First-principles data

Li3Te2 (P4mm) | AM05 | volume: 24 Å³/atom
ordered Pd2In0.5Ga0.5Al2 (C2/m), ε_[001] = -2%, uniaxial | DFT (r2SCAN) | volume: 17 Å³/atom
Pb4SSe2Te (P4/mmm) | DFT (PBEsol) | volume: 29 Å³/atom
HfZrTiS6 (Cm) | MACE-MPA-0+D3(BJ) (machine-learned potential) | volume: 21 Å³/atom
ordered VCoSi0.75Ge0.25 (P-43m) | DFT (r2SCAN) | volume: 13 Å³/atom
PbHgSeTe (P3m1) | r2SCANh | volume: 37 Å³/atom
BeTe (P-3m1) | r2SCAN+rVV10 | volume: 24 Å³/atom
Ca2NiAuN (P4/mmm) | r2SCAN+rVV10 | volume: 18 Å³/atom
C4O6 (P2_1/c), at a pressure of 4 GPa | r2SCAN+D4 | volume: 9 Å³/atom
Sr3Sc2O6 (I4/mmm), (001) plane strained biaxially by -2.4% | SevenNet-l3i5 (machine-learned potential) | volume: 15 Å³/atom
MgBiSbF8 (Cm) | r2SCAN+D3(BJ) | volume: 14 Å³/atom
In7As2P5 (R3m) | DFT (PBEsol) | volume: 26 Å³/atom